Relaxed structures from a DFT study of the aqueous equilibrium [Cr(C2H5O7P2)(H2O)4] ⇌ [Cr(C2H4O7P2)(H2O)4]⁻ + H⁺; ligand, in any protonation state: 1-hydroxyethane-1,1-diphosphonate

They can include metastable forms and fragments. Learned potentials proposed many of the starting structures.

A dissolved species (2 C, 1 Cr, 13 H, 11 O and 2 P atoms, quartet), relaxed in B3LYP-D4 in a continuum of water:
29
pbc="F F F"
Cr 0.369 -1.499 0.447
O -1.062 -0.68 -0.577
P -0.788 0.519 -1.514
O -2.145 0.825 -2.297
O 0.297 0.258 -2.515
C -0.509 2.006 -0.462
C 0.052 3.152 -1.299
O -1.804 2.383 0.042
P 0.583 1.565 1.004
O 1.244 0.189 0.625
O -0.421 1.336 2.138
O 1.627 2.615 1.222
H -0.619 3.376 -2.143
H 1.042 2.896 -1.699
H 0.147 4.052 -0.676
O -0.545 -3.336 0.302
O 1.332 -1.865 -1.306
O 1.922 -2.39 1.441
O -0.62 -1.195 2.168
H -2.836 1.216 -1.73
H -1.866 2.024 0.95
H -0.486 -3.925 1.074
H -0.293 -3.874 -0.469
H 1.113 -1.119 -1.937
H 2.301 -1.913 -1.242
H 1.709 -3.153 2.005
H 2.447 -1.782 1.99
H -1.541 -1.507 2.164
H -0.649 -0.173 2.293

A dissolved species (2 C, 1 Cr, 13 H, 11 O and 2 P atoms, quartet), relaxed in B3LYP-D4 in a continuum of water:
29
pbc="F F F"
Cr -1.044 -1.183 -0.374
O -0.374 -0.554 1.35
P -0.194 0.924 1.772
O -1.465 1.709 1.244
O 0.05 1.143 3.221
C 1.197 1.611 0.73
C 2.484 1.769 1.535
O 0.827 2.9 0.22
P 1.487 0.499 -0.721
O 0.108 0.109 -1.29
O 2.215 1.42 -1.801
O 2.375 -0.666 -0.411
H 3.294 2.142 0.89
H 2.796 0.809 1.968
H 2.322 2.487 2.351
O -1.618 -1.941 -2.192
O -2.522 0.035 -0.289
O -2.199 -2.614 0.542
O 0.504 -2.562 -0.339
H 0.53 -3.171 -1.094
H -2.772 0.389 -1.157
H -1.269 -1.461 -2.963
H -3.161 -2.505 0.445
H -2.004 -3.543 0.329
H 1.797 2.292 -1.927
H -0.138 2.922 0.094
H -2.009 1.115 0.569
H 1.358 -2.044 -0.363
H -2.575 -2.032 -2.34

A dissolved species (2 C, 1 Cr, 11 H, 10 O and 2 P atoms, quartet), relaxed in B3LYP-D4 in a continuum of water:
26
pbc="F F F"
Cr 0.602 0.257 1.219
O -0.113 -1.51 0.73
P 0.5 -1.454 -0.711
O 1.057 -2.703 -1.286
O 1.503 -0.257 -0.465
C -0.837 -0.723 -1.779
C -2.161 -1.453 -1.562
O -0.512 -0.838 -3.167
P -0.998 1.069 -1.318
O -0.8 1.153 0.212
O 0.276 1.76 -2.017
O -2.23 1.708 -1.841
H -2.035 -2.53 -1.754
H -2.524 -1.321 -0.534
H -2.917 -1.058 -2.256
O 2.043 -0.561 2.425
O 1.594 2.033 1.44
O -0.512 0.482 2.919
H 0.293 -0.334 -3.369
H 1.111 1.382 -1.669
H 2.959 -0.457 2.115
H 1.929 -1.512 2.599
H 1.998 2.227 2.303
H 1.098 2.83 1.183
H -0.044 0.734 3.734
H -1.279 1.077 2.848

A dissolved species (2 C, 1 Cr, 13 H, 11 O and 2 P atoms, quartet), relaxed in B3LYP-D4 in a continuum of water:
29
pbc="F F F"
Cr 0.383 -1.504 0.517
O -1.063 -0.692 -0.489
P -0.798 0.488 -1.453
O -2.168 0.792 -2.215
O 0.265 0.197 -2.469
C -0.487 1.993 -0.435
C 0.09 3.109 -1.301
O -1.772 2.404 0.067
P 0.604 1.566 1.035
O 1.263 0.184 0.673
O -0.401 1.352 2.171
O 1.649 2.617 1.242
H 0.202 4.021 -0.699
H -0.579 3.324 -2.148
H 1.075 2.827 -1.697
O -0.454 -3.378 0.396
O 1.328 -1.892 -1.238
O 1.914 -2.384 1.558
O -0.593 -1.178 2.243
H -2.833 1.22 -1.644
H -1.841 2.058 0.978
H -0.706 -3.668 -0.498
H -1.225 -3.553 0.963
H 1.089 -1.159 -1.88
H 2.298 -1.922 -1.188
H 2.745 -1.881 1.593
H 2.151 -3.295 1.314
H -1.512 -1.493 2.255
H -0.625 -0.154 2.35

A dissolved species with 12 outer waters (2 C, 1 Cr, 37 H, 23 O and 2 P atoms, quartet), relaxed in B3LYP-D4 in a continuum of water:
65
pbc="F F F"
Cr -0.454 -1.256 0.053
O -1.793 -0.493 -1.164
P -1.45 0.6 -2.202
O -2.743 0.845 -3.073
O -0.301 0.221 -3.093
C -1.118 2.173 -1.286
C -0.596 3.239 -2.248
O -2.359 2.623 -0.71
P 0.067 1.843 0.134
O 0.56 0.376 -0.023
O -0.826 1.954 1.376
O 1.242 2.787 0.081
H -0.437 4.181 -1.704
H -1.326 3.415 -3.052
H 0.356 2.931 -2.7
O -1.523 -2.978 0.163
O 0.576 -1.884 -1.585
O 0.887 -2.076 1.316
O -1.548 -0.572 1.626
H -3.59 1.023 -2.548
H -2.287 2.479 0.256
H -1.184 -3.681 -0.446
H -1.493 -3.358 1.086
H 0.435 -1.207 -2.295
H 1.571 -1.954 -1.417
H 1.72 -1.536 1.43
H 1.201 -2.979 1.029
H -2.511 -0.648 1.431
H -1.372 0.416 1.685
O 3.107 -2.235 -0.987
H 3.257 -1.623 -0.233
H 2.929 -3.095 -0.555
O -1.23 -3.682 2.718
H -0.998 -4.602 2.918
H -0.392 -3.191 2.788
O 3.213 -0.769 1.423
H 3.862 -1.14 2.04
H 3.156 0.2 1.642
O 0.082 1.423 -5.538
H -0.069 0.984 -4.669
H -0.252 0.793 -6.193
O -4.777 1.458 -1.523
H -4.148 2.095 -1.123
H -4.797 0.73 -0.866
O 1.81 -4.394 0.335
H 1.142 -4.683 -0.328
H 2.005 -5.17 0.882
O 1.415 5.14 1.539
H 1.295 4.317 1.013
H 2.228 4.967 2.058
O 0.675 1.652 3.665
H 0.502 0.751 3.979
H 0.076 1.766 2.886
O -4.056 -0.615 0.336
H -3.366 -0.679 -0.364
H -4.522 -1.464 0.317
O 2.925 1.853 2.072
H 2.198 1.744 2.734
H 2.444 2.214 1.288
O -0.181 -4.545 -1.572
H 0.101 -3.703 -1.987
H -0.473 -5.131 -2.286
O 3.814 4.348 2.916
H 3.592 3.416 2.678
H 3.728 4.386 3.88

A dissolved species with 12 outer waters (2 C, 1 Cr, 37 H, 23 O and 2 P atoms, quartet), relaxed in B3LYP-D4 in a continuum of water:
65
pbc="F F F"
Cr -0.418 -0.83 -1.142
O -0.235 -0.441 0.782
P -0.349 0.958 1.436
O -1.56 1.698 0.756
O -0.51 0.902 2.924
C 1.175 1.915 0.946
C 2.19 1.929 2.089
O 0.834 3.267 0.666
P 1.932 1.111 -0.55
O 0.773 0.721 -1.494
O 2.8 2.208 -1.26
O 2.812 -0.044 -0.154
H 3.124 2.408 1.759
H 2.418 0.913 2.434
H 1.779 2.502 2.931
O -0.506 -1.252 -3.157
O -1.981 0.323 -1.292
O -1.586 -2.412 -0.764
O 1.227 -2.034 -0.981
H 1.493 -2.481 -1.828
H -2.822 -0.152 -1.202
H -0.281 -0.426 -3.694
H -2.305 -2.188 -0.097
H -1.101 -3.198 -0.374
H 2.323 2.893 -1.862
H 0.191 3.349 -0.075
H -1.843 1.21 -0.125
H 1.987 -1.47 -0.686
H -1.387 -1.542 -3.449
O 3.298 -1.659 2.015
H 3.958 -2.29 1.692
H 3.153 -1.035 1.264
O -2.026 2.241 -3.104
H -2.101 1.479 -2.459
H -2.916 2.403 -3.449
O -0.864 -3.058 4.346
H -0.222 -2.942 3.601
H -1.232 -3.947 4.225
O -0.351 -4.418 0.476
H 0.33 -4.842 -0.068
H 0.146 -3.848 1.117
O -0.726 3.988 -1.507
H -1.301 3.414 -2.076
H -1.215 4.814 -1.372
O -3.431 -1.723 0.987
H -3.077 -1.469 1.882
H -4.107 -2.395 1.161
O 0.715 -2.587 2.191
H 1.679 -2.373 2.194
H 0.313 -1.815 1.73
O -0.636 3.152 4.503
H -0.606 2.351 3.929
H -1.532 3.154 4.871
O -2.504 -1.005 3.44
H -1.988 -1.764 3.801
H -1.834 -0.296 3.32
O 1.652 3.926 -2.765
H 1.487 3.524 -3.633
H 0.753 4.039 -2.357
O 1.552 -3.172 -3.386
H 0.831 -2.565 -3.652
H 2.32 -2.899 -3.911
O 0.224 1.06 -4.185
H 0.689 1.157 -3.327
H -0.608 1.564 -4.028
